Calculated properties

At the ωB97X-D3(BJ) level, gaseous ZnEt2(OH2) (name: aquadiethylzinc) shows a Hirshfeld charge on the Zn atom of 0.43 e, a Hirshfeld charge on each ethyl ligand of -0.27 e and a Hirshfeld charge on the aqua ligand of 0.12 e. According to ωB97X-D3(BJ), gaseous ZnHEt (name: ethylhydridozinc) has a Hirshfeld charge on the Zn atom of 0.42 e, a Hirshfeld charge on the lone H on the central Zn of -0.18 e and a Hirshfeld charge on the ethyl ligand of -0.24 e. According to ωB97X-D3(BJ), gaseous Zn(Me-amd)⁻ (singlet, rearranged, anion of: (N,N'-dimethylacetamidinato)zinc) has a Hirshfeld charge on the Zn atom of -0.27 e. At the ωB97X-D3(BJ) level, gaseous Zn(dmae)⁻ (singlet, rearranged, anion of: (2-dimethylaminoethoxo)zinc) shows a Hirshfeld charge on the Zn atom of -0.35 e.